Calculated properties

Task: estimate the DFT-r2SCAN result for ordered Hf0.25Zr0.75O2 (Pmm2, No. 25).
Answer: longest Hf–X distance (X = first-shell neighbor) 2.058 Å

Q: What does DFT-r2SCAN give for Hf1 O5 W1 (Pmn21, No. 31) ((100) biaxial strain, ε = +2%)?
A: The longest Hf–X distance (X = first-shell neighbor) is 2.127 Å and the strain perpendicular to the (100) plane is -1.240 %.

Task: estimate the DFT-PBEsol result for ordered Hf0.75Zr0.25O2 (Pmm2, No. 25) (at 2 gigapascals).
Answer: longest Hf–X distance (X = first-shell neighbor) 2.064 Å and relative volume change -1.004 %

Task: estimate the DFT-r2SCAN result for Hf1 O8 Ti2 Zr1 (C2/m, No. 12) ((100) biaxial strain, ε = -0.5%).
Answer: longest Hf–X distance (X = first-shell neighbor) 2.090 Å and strain perpendicular to the (100) plane 0.617 %

Q: What does DFT-PBEsol give for HfTa4C5 (C2/m) (-1.6% uniaxial strain along [010])?
A: The longest Hf–X distance (X = first-shell neighbor) is 2.261 Å and the average transverse strain is 0.387 %.

Task: estimate the DFT-PBEsol result for Ge1 Hf2 O8 Sn1 (Immm, No. 71) (-1.2% [100] uniaxial strain).
Answer: longest Hf–X distance (X = first-shell neighbor) 2.089 Å and average transverse strain 0.397 %

Q: What does DFT-PBEsol give for ordered Hf0.25Ti0.75O2 (C2/m, No. 12) ((100) biaxial strain, ε = +1%)?
A: The longest Hf–X distance (X = first-shell neighbor) is 2.075 Å and the strain perpendicular to the (100) plane is -1.331 %.

Task: estimate the DFT-PBEsol result for Ge4 Hf1 Si4 Ti2 Zr1 (C2, No. 5) (+2.4% [100] uniaxial strain).
Answer: longest Hf–X distance (X = first-shell neighbor) 2.890 Å and average transverse strain -0.368 %